Simulation summary

crystal; symmetry; case; theory; remark; result
Al8SbAs7; F-43m; Ta on Al's site, an ordered alloy, on the 16e site with 4 As neighbours at a mean 2.48 Å; HSE06 hybrid DFT; -; luminescence band width at 300 K for capture of an electron by the defect with charge +1 0.20 eV
tetragonal ordered In0.5Al0.5P; P-4m2, tetragonal; substitutional C impurity at the Al site (CAl); HSE06 hybrid DFT; "a charge may not be stable; this method missed its lab check on levels"; PL band width W(300 K) for hole capture by the 0 state 0.50 eV
zircon-type ZrSiO4; -; substitutional Cr impurity at the Zr site (CrZr); HSE06 hybrid DFT; this method missed its lab check on levels; PL band width W(300 K) for hole capture by the -2 state 0.78 eV
cubic ordered In0.25Al0.75As; P-43m, cubic; substitutional Pb impurity at the Al site (PbAl), atomically ordered alloy; HSE06 hybrid DFT; this method missed its lab check on levels; PL band width W(300 K) for hole capture by the 0 state 0.26 eV
cubic ordered ZnSe0.25S0.75; P-43m, cubic; substitutional Ti impurity at the Zn site (TiZn), atomically ordered alloy; DD-RSH-CAM; this method missed its lab check on levels; PL band width W(300 K) for hole capture by the 0 state 0.35 eV
ferroelectric LiNbO3; R3c; Rh on Li's site; DD-RSH-CAM; -; luminescence band width at 300 K for capture of an electron by the defect with charge +3 0.68 eV
tetragonal ordered Mg0.5Zn0.5Se; P-4m2, tetragonal; Co at an interstitial site (Co_i), atomically ordered alloy; DD-RSH-CAM; "a lower state may be missing; this method missed its lab check on levels"; PL band width W(300 K) for hole capture by the +1 state 0.39 eV
cubic ordered Mg0.125Zn0.875Se; F-43m, cubic; Mo at an interstitial site (Mo_i), atomically ordered alloy; DD-RSH-CAM; "a lower state may be missing; this method missed its lab check on levels"; PL band width W(300 K) for hole capture by the +1 state 0.30 eV
zinc-blende cadmium(II) telluride; F-43m, cubic; substitutional Ge impurity at the Cd site (GeCd); DD-RSH-CAM; -; luminescence band width at 300 K for capture of an electron by the defect with charge +1 0.32 eV
Al7BN8; Cm; Pt on Al's site, an ordered alloy, on the 4b site with 4 N neighbours at a mean 1.90 Å; DD-RSH-CAM; -; PL band width W(300 K) for hole capture by the -1 state 0.65 eV
magnesium aluminium oxide spinel; -; Ag at an interstitial site (Ag_i); DD-RSH-CAM; "a lower state may be missing; this method missed its lab check on levels"; luminescence band width at 300 K for capture of an electron by the defect with charge +2 0.85 eV
alpha-aluminium trifluoride; R-3c, rhombohedral; substitutional Ca impurity at the Al site (CaAl); DD-RSH-CAM; this method missed its lab check on levels; luminescence band width at 300 K for capture of an electron by the defect with charge 0 1.15 eV
zinc-blende aluminum monophosphide; F-43m, cubic; substitutional Bi impurity at the P site (BiP); DD-RSH-CAM; -; luminescence band width at 300 K for capture of an electron by the defect with charge +1 0.35 eV
cubic ordered Ga0.875Al0.125As; F-43m, cubic; substitutional P impurity at the Ga site (PGa), ordered alloy, Wyckoff position 4a, coordinated by 4 As at an average distance of 2.46 Å; DD-RSH-CAM; -; luminescence band width at 300 K for capture of an electron by the defect with charge +2 0.24 eV
2H-molybdenum(IV) selenide; -; substitutional Co impurity at the Mo site (CoMo); HSE06 hybrid DFT; this method missed its lab check on levels; PL band width W(300 K) for hole capture by the -2 state 0.20 eV
Ge4Se3S; P-1; Sc on Ge's site, an ordered alloy, on the 2i site with 1 S + 2 Se neighbours at a mean 2.53 Å; HSE06 hybrid DFT; this method missed its lab check on levels; PL band width W(300 K) for hole capture by the 0 state 0.23 eV
InAl3P4; P-43m; C on In's site, an ordered alloy; DD-RSH-CAM; "a charge may not be stable; this method missed its lab check on levels"; PL band width W(300 K) for hole capture by the 0 state 0.51 eV
orthorhombic silicon carbodiimide nitride; Aea2, orthorhombic; substitutional Zn impurity at the C site (ZnC); HSE06 hybrid DFT; -; PL band width W(300 K) for hole capture by the -2 state 0.68 eV
cubic ordered Ga0.75Al0.25P; P-43m, cubic; substitutional Co impurity at the Ga site (CoGa), atomically ordered alloy; DD-RSH-CAM; this method missed its lab check on levels; luminescence band width at 300 K for capture of an electron by the defect with charge 0 0.20 eV
argutite (germanium(IV) oxide); -; substitutional Mn impurity at the Ge site (MnGe); HSE06 hybrid DFT; this method missed its lab check on levels; PL band width W(300 K) for hole capture by the -1 state 0.73 eV
tetragonal lead(II) titanate; -; Pd at an interstitial site (Pd_i); DD-RSH-CAM; "a lower state may be missing; this method missed its lab check on levels"; PL band width W(300 K) for hole capture by the +1 state 0.72 eV
greenockite (cadmium monosulfide); -; Pd at an interstitial site (Pd_i); DD-RSH-CAM; "a lower state may be missing; this method missed its lab check on levels"; luminescence band width at 300 K for capture of an electron by the defect with charge +1 0.37 eV
rhombohedral dibismuth triselenide; R-3m, rhombohedral; Cr at an interstitial site (Cr_i); HSE06 hybrid DFT; "a lower state may be missing; a charge may not be stable; this method missed its lab check on levels"; luminescence band width at 300 K for capture of an electron by the defect with charge +3 0.29 eV